DFT results

Compound  Space group  Case  Method  E_surf [J/m2]
(001)-oriented Pd2Ni surface  Immm  film 12.2 angstroms in thickness  MEAM (force field)  1.79